Calculated properties

r2SCAN meta-GGA predicts that CoRh4Pt5 (Pmmm) has a second-order elastic constant C44 of 123 GPa, a second-order elastic constant C55 of 59.2 GPa and a second-order elastic constant C66 of 132 GPa.

r2SCAN+U gives usovite-type Ba2CaCuV2F14 a second-order elastic constant C46 of -1.8 GPa.

r2SCAN meta-GGA gives Lu2Cu(SO4)2(TeO3)2 (P-1) a second-order elastic constant C45 of 1.5 GPa, a second-order elastic constant C46 of -7.5 GPa and a second-order elastic constant C56 of 2.8 GPa.

r2SCAN meta-GGA gives Ti4Ir5Ga (P4/mmm) a second-order elastic constant C11 of 426 GPa, a second-order elastic constant C12 of 129 GPa, a second-order elastic constant C13 of 184 GPa, a second-order elastic constant C33 of 356 GPa, a second-order elastic constant C44 of 93.0 GPa and a second-order elastic constant C66 of 76.6 GPa.

r2SCAN meta-GGA predicts that RhSb2O6 (P42/mnm) has a second-order elastic constant C11 of 242 GPa, a second-order elastic constant C12 of 179 GPa, a second-order elastic constant C13 of 151 GPa, a second-order elastic constant C33 of 408 GPa, a second-order elastic constant C44 of 81.7 GPa and a second-order elastic constant C66 of 170 GPa.

r2SCAN meta-GGA predicts that ScPd6Sn2 (C2/m) has a second-order elastic constant C46 of 3.4 GPa.

r2SCAN+U gives K2CoP4O12 (Cc) a second-order elastic constant C44 of 24.2 GPa, a second-order elastic constant C55 of 26.3 GPa, a second-order elastic constant C66 of 25.8 GPa, a second-order elastic constant C15 of -3.6 GPa, a second-order elastic constant C25 of 5.8 GPa and a second-order elastic constant C35 of -3.3 GPa.

r2SCAN meta-GGA predicts that TaVFe2Sb2 (Pm) has a second-order elastic constant C46 of -0.7 GPa.

r2SCAN meta-GGA predicts that CuGaTeS (I212121) has a second-order elastic constant C11 of 92.6 GPa, a second-order elastic constant C12 of 54.3 GPa, a second-order elastic constant C13 of 51.8 GPa, a second-order elastic constant C22 of 92.2 GPa, a second-order elastic constant C23 of 53.5 GPa and a second-order elastic constant C33 of 93.8 GPa.

r2SCAN meta-GGA predicts that Ni9Ga2S2 (I-4m2) has a second-order elastic constant C11 of 248 GPa, a second-order elastic constant C12 of 118 GPa, a second-order elastic constant C13 of 138 GPa, a second-order elastic constant C33 of 221 GPa, a second-order elastic constant C44 of 75.9 GPa and a second-order elastic constant C66 of 83.4 GPa.

r2SCAN meta-GGA predicts that FePt5Cu2 (I4/mmm) has a second-order elastic constant C11 of 319 GPa, a second-order elastic constant C12 of 183 GPa, a second-order elastic constant C13 of 197 GPa, a second-order elastic constant C33 of 281 GPa, a second-order elastic constant C44 of 117 GPa and a second-order elastic constant C66 of 99.8 GPa.

r2SCAN meta-GGA predicts that MgCrO4 (C2/m) has a second-order elastic constant C44 of 21.8 GPa, a second-order elastic constant C55 of 35.8 GPa, a second-order elastic constant C66 of 69.8 GPa, a second-order elastic constant C15 of -4.6 GPa, a second-order elastic constant C25 of -0.4 GPa and a second-order elastic constant C35 of -15.3 GPa.

r2SCAN+U gives V6O11F (C2) a second-order elastic constant C44 of 87.7 GPa, a second-order elastic constant C55 of 120 GPa, a second-order elastic constant C66 of 87.8 GPa, a second-order elastic constant C15 of -29.6 GPa, a second-order elastic constant C25 of 36.8 GPa and a second-order elastic constant C35 of -40.5 GPa.

r2SCAN+rVV10 gives SnSO4 (P-1) a second-order elastic constant C44 of 8.4 GPa, a second-order elastic constant C55 of 12.3 GPa, a second-order elastic constant C66 of 22.2 GPa, a second-order elastic constant C14 of -2.3 GPa, a second-order elastic constant C15 of 9.4 GPa and a second-order elastic constant C16 of -1.5 GPa.

r2SCAN meta-GGA predicts that Ca2MgMoN4 (Pmn21) (remark: elastically unstable) has a second-order elastic constant C11 of 157 GPa, a second-order elastic constant C12 of 78.7 GPa, a second-order elastic constant C13 of 70.5 GPa, a second-order elastic constant C22 of 176 GPa, a second-order elastic constant C23 of 93.9 GPa and a second-order elastic constant C33 of 104 GPa.

r2SCAN meta-GGA gives YRhPdAu (Pmmm) a second-order elastic constant C11 of 203 GPa, a second-order elastic constant C12 of 125 GPa, a second-order elastic constant C13 of 116 GPa, a second-order elastic constant C22 of 207 GPa, a second-order elastic constant C23 of 112 GPa and a second-order elastic constant C33 of 204 GPa.

r2SCAN meta-GGA predicts that Mn4Al11 (P-1) has a second-order elastic constant C45 of 4.0 GPa, a second-order elastic constant C46 of -9.9 GPa and a second-order elastic constant C56 of 2.7 GPa.

r2SCAN+rVV10 gives C12H8Cl2FeN4 (P21/c) a second-order elastic constant C46 of 1.5 GPa.

r2SCAN meta-GGA predicts that La3Zn4Ge2 (C2/m) has a second-order elastic constant C11 of 117 GPa, a second-order elastic constant C12 of 47.8 GPa, a second-order elastic constant C13 of 26.8 GPa, a second-order elastic constant C22 of 129 GPa, a second-order elastic constant C23 of 52.2 GPa and a second-order elastic constant C33 of 134 GPa.

r2SCAN meta-GGA predicts that LaNiBN (P4/nmm) has a second-order elastic constant C11 of 239 GPa, a second-order elastic constant C12 of 107 GPa, a second-order elastic constant C13 of 137 GPa, a second-order elastic constant C33 of 186 GPa, a second-order elastic constant C44 of 72.3 GPa and a second-order elastic constant C66 of 92.5 GPa.

r2SCAN meta-GGA predicts that UTl3 (Pm-3m) has a second-order elastic constant C11 of 86.3 GPa, a second-order elastic constant C12 of 42.9 GPa and a second-order elastic constant C44 of 32.3 GPa.

r2SCAN meta-GGA gives Ti4Rh2In5 (P2/m) a second-order elastic constant C11 of 187 GPa, a second-order elastic constant C12 of 61.6 GPa, a second-order elastic constant C13 of 71.0 GPa, a second-order elastic constant C22 of 168 GPa, a second-order elastic constant C23 of 79.2 GPa and a second-order elastic constant C33 of 194 GPa.

r2SCAN+rVV10 predicts that Sm(NH2SO3)3·H2O (P-1) has a second-order elastic constant C11 of 64.9 GPa, a second-order elastic constant C12 of 16.9 GPa, a second-order elastic constant C13 of 19.6 GPa, a second-order elastic constant C22 of 63.2 GPa, a second-order elastic constant C23 of 16.6 GPa and a second-order elastic constant C33 of 56.6 GPa.

r2SCAN meta-GGA predicts that CaMgZnF6 (P-31c) has a second-order elastic constant C11 of 139 GPa, a second-order elastic constant C12 of 68.4 GPa, a second-order elastic constant C13 of 63.8 GPa, a second-order elastic constant C33 of 94.2 GPa, a second-order elastic constant C44 of 48.4 GPa and a second-order elastic constant C15 of 12.1 GPa.

r2SCAN meta-GGA gives SrCu3Zn (Imma) a second-order elastic constant C44 of 13.9 GPa, a second-order elastic constant C55 of 35.6 GPa and a second-order elastic constant C66 of 31.6 GPa.

r2SCAN meta-GGA predicts that La8RhIr5 (I-4) has a second-order elastic constant C16 of -1.4 GPa.

r2SCAN meta-GGA gives CuSc5S4 (C2/m) a second-order elastic constant C44 of 50.6 GPa, a second-order elastic constant C55 of 60.4 GPa, a second-order elastic constant C66 of 83.5 GPa, a second-order elastic constant C15 of -7.9 GPa, a second-order elastic constant C25 of -20.9 GPa and a second-order elastic constant C35 of 21.3 GPa.

r2SCAN+U predicts that CrZrSbO6 (P42nm) has a second-order elastic constant C11 of 272 GPa, a second-order elastic constant C12 of 183 GPa, a second-order elastic constant C13 of 149 GPa, a second-order elastic constant C33 of 438 GPa, a second-order elastic constant C44 of 104 GPa and a second-order elastic constant C66 of 212 GPa.

r2SCAN meta-GGA gives ZrNbB3 (Cmcm) a second-order elastic constant C44 of 220 GPa, a second-order elastic constant C55 of 258 GPa and a second-order elastic constant C66 of 241 GPa.

r2SCAN meta-GGA predicts that ScAl2B6 (P6/mmm) has a second-order elastic constant C11 of 548 GPa, a second-order elastic constant C12 of 106 GPa, a second-order elastic constant C13 of 25.3 GPa, a second-order elastic constant C33 of 397 GPa and a second-order elastic constant C44 of 83.1 GPa.

r2SCAN+rVV10 gives SnSe5 (C2/m) a second-order elastic constant C44 of 34.1 GPa, a second-order elastic constant C55 of 11.3 GPa, a second-order elastic constant C66 of 9.5 GPa, a second-order elastic constant C15 of 0.4 GPa, a second-order elastic constant C25 of -0.5 GPa and a second-order elastic constant C35 of -14.3 GPa.

r2SCAN+rVV10 predicts that Sc(OH)I2·5H2O (P-1) has a second-order elastic constant C11 of 21.1 GPa, a second-order elastic constant C12 of 11.9 GPa, a second-order elastic constant C13 of 18.5 GPa, a second-order elastic constant C22 of 33.4 GPa, a second-order elastic constant C23 of 16.8 GPa and a second-order elastic constant C33 of 34.3 GPa.